DFT results

[DFT-HSE06] O-vacancy defect near the SiO2–4H-SiC(11-20) interface, site in the amorphous SiO2 film, 3.0 Å off interface 2, CN = 2 (Si) (remark: one site in one model; shallow levels aren't counted): favoured charge state with the Fermi energy at the 4H-SiC VBM = 2 e, stable charge state at the CBM of 4H-SiC = 0.00 e